First-principles data

Formula; Symmetry; System; Functional; Remark; Substitutional energy [eV]
TiCu2Al; Fm-3m; Pt substituting for Cu, 1 in 16; PET-OMAD-S (machine-learned potential); -; -1.40
orthorhombic strontium stannate; Pnma, #62; Na incorporated on the Sr sublattice, 1 in 8; r²SCAN+D3(BJ); doubtful: it includes the strain energy of another functional's geometry; 5.40
RuCrTa2; Fm-3m, #225; Cu incorporated on the Ru sublattice, 1 in 8; PBEsol; -; 1.42
BiMgO3; R3, #146; Sc incorporated on the Mg sublattice (site 2 of 2), 1 in 8; PBEsol; -; -2.61
As2Se3; C2/m; Ta substituting for As (6-fold site), 1 in 12; MACE-MPA-0+D3(BJ) (machine-learned potential); -; -1.51
AlPt3Ca2Si4; C222, #21; Ir incorporated on the Pt sublattice (4-fold site), 1 in 9; PBEsol; -; 0.53
Rh3Y2Ge; R-3m, #166; Ga incorporated on the Ge sublattice, 1 in 4; r²SCAN+SOC; doubtful: it includes the strain energy of another functional's geometry; 0.14
Ca2PtGe3; P6/mmm; Na substituting for Ca (next to 8 Ge and 4 Pt), 1 in 8; PBEsol; doubtful; 1.70
Zn8Pd4Y; C2/m, #12; Mg incorporated on the Zn sublattice (12-fold site), 1 in 16; SOGGA; doubtful: it includes the strain energy of another functional's geometry; 0.05
δ-SnAu; P6_3/mmc, #194; Zn incorporated on the Au sublattice, 1 in 16; HSE06; -; 0.26
Cu2La2O5; Pbam, #55; Zr incorporated on the Cu sublattice, 1 in 8; optB88-vdW; doubtful: it includes the strain energy of another functional's geometry; -6.42
Nb2ZrHfSi2; I4mm, #107; Bi incorporated on the Si sublattice (next to 4 Hf, 4 Nb and 1 Zr), 1 in 10; vdW-DF-cx; doubtful: it includes the strain energy of another functional's geometry; 1.97